Simulation summary

At the r2SCAN-L level, RhNbBaAs2 (I-4m2) shows a density of states within about 0.2 eV of the Fermi level of 0.813 states/eV per atom.
At the AM05 level, Ba3MgO (Pm-3m) shows a density of states within about 0.2 eV of the Fermi level of 0.935 states/eV per atom, a shear modulus (Hill average) of 11.11 GPa, a Young's modulus (Hill average) of 29.94 GPa, an elastic constant C11 of 38.11 GPa, an elastic constant C12 of 30.22 GPa and an elastic constant C44 of 21.50 GPa.
According to PBEsol+D3(BJ), ordered BaGe1.5Sn0.5 (Pmm2) has a density of states within about 0.2 eV of the Fermi level of 0.417 states/eV per atom.
At the hybrid DFT (HSE06) level, Co3MgC (Pm-3m) (on the lattice of Co3ZnC) shows a density of states within about 0.2 eV of the Fermi level of 0.652 states/eV per atom, a spin polarisation near the Fermi level of -78.26 % and a largest spin moment on one atom of 1.801 μB.
According to DFT (PBEsol), MgCa (Pm-3m) (at the lattice parameters of CaZn) has a density of states within about 0.2 eV of the Fermi level of 0.810 states/eV per atom, a mean Fermi velocity of 5.011 10⁵ m/s, a Drude plasma energy (mean over directions) of 5.319 eV and a resistivity times mean free path, ρλ (mean over directions) of 10.36 10⁻¹⁶ Ω m².
At the hybrid DFT (HSE06) level, NiV (P2_1/m) shows a density of states within about 0.2 eV of the Fermi level of 0.787 states/eV per atom and a mean Fermi velocity of 3.734 10⁵ m/s.
At the WC level, LuSrO4 (Cm) (remark: doubtful: a missing or small moment may come from starting with too little spin, or none) shows a density of states within about 0.2 eV of the Fermi level of 0.978 states/eV per atom.
According to MS-B86bl, AlCuRu2 (P4mm) has a density of states within about 0.2 eV of the Fermi level of 0.570 states/eV per atom and a mean Fermi velocity of 2.357 10⁵ m/s.
At the DFT (r2SCAN) level, zirconium monosulfide (ZrS) (P-62m) shows a density of states within about 0.2 eV of the Fermi level of 0.292 states/eV per atom.
At the HISS level, Al3La2Si (Pmm2) (remark: doubtful) shows a density of states within about 0.2 eV of the Fermi level of 0.315 states/eV per atom.
According to vdW-DF-cx, Pd2PtMg (P4/mmm) (under biaxial strain of -1% in the (001) plane) has a density of states within about 0.2 eV of the Fermi level of 0.981 states/eV per atom, a mean Fermi velocity of 3.745 10⁵ m/s, an energy relative to the unstrained cell of 1.544 meV/atom and a mean in-plane stress, positive in tension of -1.410 GPa.
According to mTASK, Cu3Hg2Zn (P-3m1) has a density of states within about 0.2 eV of the Fermi level of 0.210 states/eV per atom.